When the H-transfer step from adsorbed H2O to the Ru(0001) surface, H2O* → OH* + H* is calculated with harmonic transition-state theory on RPBE//rev-vdW-DF2, the log10 of the forward rate constant in s⁻¹ (200 °C) is 4.7, the log10 of the forward rate constant in s⁻¹ (300 °C) is 6.0, the log10 of the forward rate constant in s⁻¹ (400 °C) is 6.9, the log10 of the backward rate constant in s⁻¹ (300 °C, per site at unit coverages) is 3.8 and the log10 of the reaction probability per collision from the gas (300 °C) is -7.8. When the reaction CH3CHCHC* → CH3CCHC* + H* on Rh(111) is calculated with harmonic transition-state theory on r2SCAN+rVV10//rev-vdW-DF2 (remark: the same calculation in rev-vdW-DF2 missed its lab check on barriers; the slab's lower magnetic state isn't used), the log10 of the forward rate constant in s⁻¹ (200 °C) is 9.2, the log10 of the forward rate constant in s⁻¹ (300 °C) is 10.0, the log10 of the forward rate constant in s⁻¹ (400 °C) is 10.5 and the log10 of the backward rate constant in s⁻¹ (300 °C, per site at unit coverages) is 7.6. When cyclo[CH2CH2CH2CH2CH2CH]* → cyclo[CH2CH2CH2CH2CHCH]* + H* on Mo(110) is calculated with harmonic transition-state theory on rev-vdW-DF2 (remark: this method missed its lab check on barriers), the log10 of the forward rate constant in s⁻¹ (200 °C) is 11.9, the log10 of the forward rate constant in s⁻¹ (300 °C) is 12.0, the log10 of the forward rate constant in s⁻¹ (400 °C) is 12.1 and the log10 of the backward rate constant in s⁻¹ (300 °C, per site at unit coverages) is 4.4.